Formula & Symmetry & Theory & Result \\
\hline
GdPd3 & Pm-3m & r2SCAN & unscreened Drude plasma energy 4.53 eV; energy of the lowest plasmon mode 1.01 eV; width of the transparent region above the plasmon frequency 0.15 eV; fraction of incident sunlight absorbed by an opaque specimen 52 %; light transmittance τ$_{v}$ of a 10 nm layer 24 %; average imaginary part of the interband relative permittivity (800–2500 nm) 3.5 \\
CuLi$_{6}$B$_{4}$O$_{10}$ & P-1, #2 & r2SCAN & C11 77.0 GPa; C12 42.0 GPa; C13 47.5 GPa; C22 172 GPa; C23 35.8 GPa; C33 233 GPa \\
AgMgSc$_{2}$ & Fm-3m, #225 & r2SCAN & Sc–Ag nearest-neighbor distance 3.02 angstrom; Sc–Mg nearest-neighbor distance 3.02 angstrom \\
Al$_{2}$InPd$_{5}$ & I4/mmm, #139 & r2SCAN & shear modulus 49.8 GPa; Young's modulus 135 GPa; ν 0.36; D$_{calc}$ 9.65 g cm⁻³; K 158 GPa; universal elastic anisotropy (A$_{U}$) 0.66 \\